gold cobalt iridium telluride Au4Co3IrTe8 in No. 166 | GGA-PBEsol | E_f -0.04 eV per atom
La3RhIn3Sn2 intermetallic in No. 189 | BLYP (remark: doubtful: it includes the strain energy of another functional's geometry) | E_f -0.59 eV per atom
tin tungsten nitride Sn3WN6 in No. 36 | GGA-PBEsol | E_f 0.09 eV per atom
WPtS3Se in No. 156 | DFT-LDA (remark: doubtful: it includes the strain energy of another functional's geometry) | E_f -0.48 eV per atom
YSiGe in No. 191 | GGA-PBEsol | E_f -0.56 eV per atom
Ti2TaAl intermetallic in No. 123 | WC | E_f -0.23 eV per atom
lithium mercury thallium telluride LiHg2TlTe4 in No. 121 | GGA-PBEsol | E_f -0.27 eV per atom
manganese bismuth iron oxide MnBi2FeO6 in No. 148 | vdW-DF-C09 | E_f -1.52 eV per atom
Pd3Zn2In intermetallic in No. 123 | rSCAN (remark: doubtful: it includes the strain energy of another functional's geometry) | E_f -0.56 eV per atom
CoPd4In intermetallic in No. 65 | r²SCAN | E_f -0.25 eV per atom
LiTiPt2 intermetallic in No. 123 | DFT-LDA | E_f -0.81 eV per atom
MnPtCoAl intermetallic in No. 216 | r²SCAN | E_f -0.73 eV per atom